{"formula": "α-Al2O3", "sg": "R-3c", "case": "interstitial Ag, net spin 1 μB at charge 0 and 0 μB at charge -1, in a metastable form at charge 0", "xc": "HSE06 + one-dimensional multiphonon theory", "remark": "one charge is never the lowest (negative U); one vibration describes it poorly; near or past the s-wave limit, so it only shows fast capture; such values missed their lab check badly, and real capture can be far faster", "electron capture cross section by direct multiphonon emission at room temperature for the defect in charge state 0 [cm²]": 2.9e-13, "electron capture cross section by direct multiphonon emission at 150 K for the defect in charge state 0 [cm²]": 4.1e-13, "electron capture cross section by direct multiphonon emission at 450 K for the defect in charge state 0 [cm²]": 2.4e-13, "electron trapping coefficient at room temperature via direct multiphonon emission, trap charge state 0 prior to capture [cm³/s]": 5.5e-06, "thermal activation energy of σn near 300 K, electron capture at q = 0 [eV]": -0.01}